Computed values

[GGA-PBEsol] ordered Zr0.5Ti0.5SeTe, substitutional I on the Se site (next to 2 Ti and 1 Zr) in a sheet, doped with 25% iodine: density of states within about 0.4 eV of the Fermi energy = 0.459 states/eV per atom
[GGA-PBEsol] ordered Hf0.5Zr0.5SiO4 (I-4m2, No. 119), neutral vacant Si site (site 1 of 2), simulation box of 36 atoms: net μ_spin per cell = 4 μ_B, highest spin magnetic moment among all atomic sites = 0.787 μ_B
[MACE-MPA-0 (machine-learned potential)] α-NiS (P63/mmc), (10-10) surface, 11.8 Å film: γ_surf = 0.53 J/m²
[AM05] selenium monosulfide (P4/mmm, No. 123): bulk modulus B0 = 59 GPa
[r²SCAN] YSc2AlN4 (Cm, No. 8), substitutional O on the N site (next to 1 Al, 4 Sc and 1 Y), 1 in every 16 substituted: substitutional energy = -2.77 eV
[GGA-PBE] MoSiC2 (P63mc), neutral Mo vacancy, 32-atom cell (remark: doubtful: the average over energy may be far from the value at the Fermi level itself, and can even change the other way): density of states within about 0.4 eV of the Fermi energy = 0.379 states/eV per atom
[GGA-PBEsol] WTaSe4 (P-6m2, No. 187), neutral Se antisite on the Ta site, 24-atom cell, μi = μi(pure element) (remark: doubtful: it includes the strain energy of another functional's geometry): E_form = 3.65 eV
[PBE0@PBE] LiAgF2 (I-42d, No. 122): theoretical Eg = 4.01 eV
[SevenNet-0 (machine-learned potential)] Mg3ZnSO3 (Amm2, No. 38) (remark: doubtful: the cell and its end members may not have kept one structure): formation energy referenced to the Cmmm phases of Mg3ZnO4 and Mg3ZnS4 = 198.0 meV per atom
[MACE-MPA-0 (machine-learned potential)] La2Y2Lu2O9 (P3m1), neutral Lu-on-La antisite (site 2 of 2), 45-atom cell, from the pure elements: E_form = -0.68 eV
[GGA-PBEsol] Si2CGe (P3m1), (11-20) surface, 3.4 Å film: work function φ = 4.55 eV
[r²SCAN] (110) ordered Mg0.5Hg0.5S surface (P4/mmm, No. 123), 10.9 Å thick: γ_surf = 0.33 J/m²
[r2SCAN+rVV10] Mo3ReS7Te (P3m1, No. 156), neutral Re antisite on the Mo site (site 1 of 3), simulation box of 36 atoms: density of states within about 0.4 eV of the Fermi energy = 0.360 states/eV per atom
[MACE-MPA-0 (machine-learned potential)] orthorhombic germanium(II) sulfide (remark: doubtful: it includes the strain energy of another functional's geometry): formation energy = -0.26 eV/atom [lab value: formation enthalpy = -69 kJ/mol (298 K)]
[GGA-PBEsol] C15 ZrV2 (Fd-3m), Ru substituting for V, 1 in 16: length of lattice vector a = 7.263 angstrom, mean distance between the dopant and its 6 nearest neighbours = 2.560 angstrom, atomic volume change ΔΩ/Ω0 = 0.219 %
[GGA-PBE] TiTaAl6 (P4/mmm), Ga substituting for Al (next to 8 Al and 4 Ta), 1 in 24: length of lattice vector a = 3.844 angstrom, c = 8.631 angstrom, mean distance between the dopant and its 12 nearest neighbours = 2.842 angstrom, atomic volume change ΔΩ/Ω0 = 0.042 %
[LDA+SOC] MgPt2Al, (001)-oriented film, ≈10-Å-thick layer with the outermost Mg substituted by Cd, indices in the ordered crystal's lattice basis (remark: doubtful): density of states within about 0.2 eV of the Fermi energy = 0.404 states/eV per atom
[r²SCAN] (110) Heusler TiCo2Mn surface, 8.3 Å thick (remark: doubtful): work function φ = 4.49 eV
[PET-MAD-S 1.6 (machine-learned potential)] ordered Ge1.5Sn1.5N4 (C2, No. 5): shear sound speed (polycrystalline) = 3.335 km s⁻¹, Debye temperature from elastic constants = 470.2 K
[GGA-PBEsol] TaNb2C3 (I4/mmm, No. 139): length of lattice vector a = 3.141 angstrom, c = 13.34 angstrom, mass density = 10.16 g/cm³, average nearest-neighbor distance = 2.209 angstrom, shortest interatomic contact = 2.205 angstrom
[HSE06@PBE] (11-20) GaBNP surface (R3m, No. 160), 4.8 Å thick: EA = 4.45 eV
[HSE06@PBE] ordered Hg0.5Zn0.5S (P3m1, No. 156), neutral Hg antisite on the Zn site, simulation box of 36 atoms: theoretical maximum gap around the Fermi energy = 1.447 eV, theoretical energy of the lowest unoccupied state relative to the highest occupied state = 1.447 eV
[HSE] TiSi2O6 (C222, No. 21): theoretical maximum gap around the Fermi energy = 6.095 eV, theoretical energy of the lowest unoccupied state relative to the highest occupied state = 6.095 eV
[GGA-PBE] In6P3SbAs2 (P31m, No. 157), substitutional S on the P site, 1 in every 9 substituted (remark: doubtful: it includes the strain energy of another functional's geometry): substitutional energy = -0.22 eV
[GGA-PBEsol] GePbSi2C3Sn (Cm, No. 8): cell volume per atom = 15.7 Å³/atom
[GGA-PBE] CdInGaO4 (Imma, No. 74), neutral Cd antisite on the In site, simulation box of 28 atoms: net μ_spin per cell = 1 μ_B, highest spin magnetic moment among all atomic sites = 0.135 μ_B
[r²SCAN] WTi3C4 (R-3m, No. 166), substitutional B on the C site (next to 6 Ti), doped with 25% boron: density of states within about 0.4 eV of the Fermi energy = 0.348 states/eV per atom
[GGA-PBEsol] Ba2CaOsO6 (Fm-3m), Rb substituting for Ba, 1 in 8 (remark: not the ground state): net μ_spin per cell = 5.309 μ_B, highest spin magnetic moment among all atomic sites = 0.828 μ_B
[PET-OMAD-S+D3(BJ) (machine-learned potential)] ordered AlAs0.125P0.125Sb0.75 (Amm2, No. 38): cell volume per atom = 26.2 Å³/atom
[GGA-PBEsol] ordered Ba0.75Sr0.25SnO3 (P-42m, No. 111) (remark: doubtful: it includes the strain energy of another functional's geometry): formation energy referenced to the I4/mcm phases of SrSnO3 and BaSnO3 = 7.832 meV per atom
[GGA-PBEsol] Pb4Al2TaNbO12 (I4/mmm): cell volume per atom = 12.1 Å³/atom
[GGA-PBE] orthorhombic tridymite (silicon(IV) oxide) (C2221, No. 20), (110) face, 13.1 Å thick: average nearest-neighbor distance = 1.593 angstrom, vertical distance between the film's topmost and bottommost nuclei = 12.04 angstrom, shortest interatomic contact = 1.535 angstrom